Relaxed structures from a DFT study of the aqueous half-reaction [VF5(H2O)] + e⁻ ⇌ [VF5(H2O)]⁻

They can include metastable forms and fragments. Learned potentials proposed many of the starting structures.

A dissolved species (5 F, 2 H, 1 O and 1 V atoms, charge -1, doublet), relaxed in B3LYP-D4 in a continuum of water:
9
pbc="F F F"
V 0.11 0.531 -0.416
F -1.258 1.608 0.241
F 1.169 1.068 0.927
F 1.471 -0.572 -1.046
F 0.542 1.796 -1.639
F -1.088 -0.382 -1.392
O -0.427 -0.979 1.054
H -0.832 -1.776 0.672
H 0.313 -1.296 1.598

A dissolved species (5 F and 1 V atoms, charge -1, doublet), relaxed in B3LYP-D4 in a continuum of water:
6
pbc="F F F"
V 0.031 -0.024 -0.02
F 0.107 1.24 -1.369
F -0.048 -1.283 1.332
F 0.777 1.129 1.1
F 0.878 -1.171 -1.041
F -1.745 0.109 -0.002

A dissolved species (5 F and 1 V atoms, charge -1, doublet), relaxed in B3LYP-D4 in a continuum of water:
6
pbc="F F F"
V 0.017 -0.041 -0.005
F 1.314 0.63 -1.14
F -0.458 1.626 0.427
F -0.852 -0.708 -1.386
F 1.262 -0.809 0.968
F -1.283 -0.699 1.135

A dissolved species (5 F, 2 H, 1 O and 1 V atoms, charge -1, doublet), relaxed in B3LYP-D4 in a continuum of water:
9
pbc="F F F"
V 0.61 0.293 -0.104
F 0.341 0.884 1.639
F 2.209 1.141 -0.166
F 0.839 -0.318 -1.847
F -0.428 1.623 -0.713
F 1.17 -1.293 0.519
O -1.306 -0.736 -0.052
H -2.069 -0.156 0.107
H -1.366 -1.437 0.618

A dissolved species with 12 outer waters (5 F, 26 H, 13 O and 1 V atoms, charge -1, doublet), relaxed in B3LYP-D4 in a continuum of water:
45
pbc="F F F"
V 2.214 0.443 -0.487
F 1.67 2.175 -0.461
F 3.011 0.63 1.179
F 2.617 -1.327 -0.493
F 3.784 0.868 -1.318
F 1.353 0.246 -2.158
O 0.474 -0.038 0.391
H -0.115 -0.772 0.048
H 0.264 0.093 1.36
O -0.745 3.236 0.451
H -1.384 2.5 0.276
H 0.116 2.878 0.159
O -1.811 -0.978 -4.36
H -1.125 -1.509 -3.879
H -2.651 -1.425 -4.176
O 2.181 -2.971 1.757
H 2.361 -2.504 0.919
H 2.234 -2.253 2.435
O 0.173 -2.172 -2.877
H -0.294 -2.263 -2.015
H 0.723 -1.376 -2.736
O 2.341 -0.774 3.436
H 1.409 -0.464 3.447
H 2.726 -0.242 2.71
O -1.286 3.916 -2.347
H -1.118 3.898 -1.385
H -1.291 2.964 -2.585
O -1.058 -2.043 -0.4
H -0.9 -2.728 0.308
H -2.009 -1.857 -0.396
O -0.407 -3.742 1.561
H 0.554 -3.504 1.66
H -0.415 -4.682 1.325
O -0.453 2.937 3.154
H -0.594 3.135 2.192
H -1.249 3.261 3.601
O -1.208 1.119 -2.651
H -0.284 0.851 -2.462
H -1.53 0.448 -3.298
O -0.184 0.268 2.945
H -1.023 -0.173 3.147
H -0.336 1.24 3.102
O -2.471 1.2 -0.23
H -2.209 0.413 0.271
H -2.054 1.081 -1.121

A dissolved species with 12 outer waters (5 F, 26 H, 13 O and 1 V atoms, charge -1, doublet), relaxed in B3LYP-D4 in a continuum of water:
45
pbc="F F F"
V -0.716 1.663 -1.334
F -1.773 2.687 -0.19
F 0.722 1.933 -0.282
F 0.363 0.613 -2.492
F -0.445 3.115 -2.39
F -2.166 1.065 -2.174
O -0.971 -0.011 -0.1
H -1.623 -0.694 -0.432
H -0.124 -0.522 0.118
O -0.794 -1.845 -3.053
H -1.512 -1.907 -2.39
H -0.418 -0.953 -2.911
O 2.61 -0.778 -1.732
H 1.883 -0.189 -2.021
H 2.339 -1.677 -2.04
O 1.54 -3.189 -2.542
H 0.641 -2.802 -2.693
H 1.437 -3.771 -1.774
O -4.827 -0.206 -0.417
H -4.483 0.449 0.245
H -5.598 -0.615 0.005
O 4.617 0.148 -0.118
H 4.623 -0.415 0.671
H 3.928 -0.246 -0.705
O -3.777 1.64 1.323
H -3.121 2.093 0.75
H -3.21 1.169 1.965
O -2.735 -1.813 -0.96
H -3.568 -1.296 -0.778
H -2.771 -2.587 -0.378
O 2.79 2.308 3.232
H 3.033 2.425 2.286
H 2.209 1.517 3.228
O 1.188 -0.006 3.083
H 1.335 -0.607 3.829
H 0.21 0.12 3.039
O 1.171 -1.317 0.622
H 1.851 -1.074 -0.043
H 1.385 -0.85 1.46
O -1.565 0.253 2.611
H -1.922 -0.605 2.884
H -1.401 0.16 1.643
O 3.356 2.536 0.499
H 3.837 1.7 0.289
H 2.452 2.382 0.168
